Calculated properties

At the optB88-vdW//rev-vdW-DF2 level, AlCl2I(ads) on NiAl(110) with Al/Ni termination (remark: the same calculation in rev-vdW-DF2 missed its lab check; a pose with a barely broken bond is lower; some starts fell apart, so it may be short-lived) shows an Ead (negative = bound) of -1.83 eV and an E_f (vs. Al(s), HCl(g), HI(g), H2(g)) of -5.00 eV.
According to r2SCAN on PBEsol geometries, amorphous IrSi (melt-quenched) (remark: a learned potential made the glass) has a total DOS per atom at the Fermi energy of 0.25 states/(eV atom) and an energy above the Pnma crystal of 0.273 eV/atom.
At the RPBE on rescaled r2SCAN geometries level, a suspended (111)-oriented film, 4.95 nm in thickness, of scandium trialuminide [Pm-3m, no. 221] (21 atomic layers, 300 K, current along [1-21]) (remark: not checked against measurements) shows a ballistic conductance normalised to width of 25.2 G₀/nm, a ballistic conductance per unit area of 0.389 ×10¹⁵ S/m², a per-area ballistic conductance ratio (G/A)/(G/A)_bulk of 0.700 and a conductivity relative to bulk at the same constant relaxation time of 0.530.
According to rev-vdW-DF2, Ti(N(CH3)2)2(HCl)(NH2) adsorbed on N/Ti-terminated TiN(100) (remark: some starts fell apart, so it may be short-lived) has an intra-adsorbate Cl–H bond length of 1.31 angstrom.
At the r2SCAN + a Boltzmann size-effect model level, SrNi2Ge [P63/mmc] ((0001) top surface, current along [11-20], single crystal with fully diffuse surfaces) (remark: not checked against measurements; its bulk resistivity comes from a calculation that missed its lab check) shows a ρ(295 K) of a square wire, w = h = 5 nm of 19.1 uOhm cm, a ρ(295 K) of a square wire, w = h = 10 nm of 13.3 uOhm cm and a ρ(295 K) of a square wire, w = h = 20 nm of 10.4 uOhm cm.
At the PBEsol ΔSCF on r2SCAN+rVV10 geometries level, an F atom (bonded to Mo; F-Mo 1.86 Å) of intact adsorbed MoF6 on bare Cu(111) (coverage 1.14 per nm²) (remark: not checked against measurements; a charge-transfer final state, so the main line may lie higher) shows a ΔBE(F 1s) vs. F bonded to Mo in MoF6(g) (adsorbate-free surface work function Φ added) of -4.83 eV.
At the DFT-r2SCAN level, an O atom (bonded to 3 In and 1 Ga; to 2 In and 1 Ga without the defect; 3.31 Å from the defect) at an O vacancy holding one H (charge +1; as H on metal; the missing O was bonded to 1 In and 2 Ga; nearest metals Ga at 1.5 Å, Ga at 2.0 Å, In at 2.5 Å, In at 3.2 Å and Ga at 3.6 Å) in a-InGaZnO4 obtained at a quenching rate of 3 K ps⁻¹ (remark: not checked against measurements; a learned potential made the glass; includes a lasting rearrangement of the glass; without the cell's charged background, about 0.2 eV higher per unit of positive charge; with the core hole its sign may differ) shows an O 1s XPS binding energy shift (initial-state approximation) referenced to the mean of all O sites in the defect-free film of 0.31 eV and an initial-state O 1s core-level binding energy shift relative to the same atom in the defect-free structure of 0.72 eV.
According to r2SCAN-D4/SMD//B3LYP-D4, the aqueous cleavage of the Zn-O bond of Zn(OH)(H2O)2-OZn(OH)(H2O)2 (a cluster model of an oxide of In, Ga, Zn or Sn, such as IGZO or ITO) by two HF (3 further explicit waters, etchant at 1 mol/L, its parts already together, a path on which the metal first binds the new group) (remark: this method missed its lab check; the metal has fewer neighbors than in many solids, so may react far more easily than its film; the metal may hold too few waters; ωB97M-V's barriers on metals are below measured ones; forms with a further bridge, which can be much lower, were left out) has a Gibbs energy of activation at 25 °C taken as the largest increase from the reactants or any preceding minimum on or off the reaction path of 31.5 kJ mol⁻¹ and a log10 of the Eyring rate constant per bond (s⁻¹) at 25 °C and 1 M preassociated etchant of 7.3.
According to ωB97M-V//ωB97X-D3(BJ), the CCl2Br⁻ + Br dissociation channel of electron attachment to an isolated CCl2Br2 molecule (remark: not checked against measurements) has a 0 K thermochemical threshold energy of 0.10 eV.
At the r2SCAN with HSE06 band edges + a hydrogenic model with r2SCAN's band mass level, a chlorine dopant on an oxygen site in tetragonal perovskite barium titanate (on the 1b site with 2 Ti neighbours at a mean 2.05 Å, in the growth that favours it most, with chemical potentials relative to the elements of -3.58 eV for Cl and -4.87 eV for O) (remark: the perfect host is probably unstable at 0 K; not checked against measurements) shows a formation energy (charge 0, Fermi level at VBM) of 2.29 eV.
According to r2SCAN+rVV10//rev-vdW-DF2, the conversion of adsorbed CH2 and adsorbed oxygen into adsorbed CH and adsorbed OH on Mo(111) (remark: not checked against measurements) has a reaction energy with each species adsorbed separately of 0.08 eV.
At the ωB97M-V without VV10//ωB97X-D3(BJ) level, gaseous AlH(OEt) (name: ethoxohydridoaluminium) (remark: not checked against measurements) shows an isotropic static electronic polarizability of 10.3 Å3.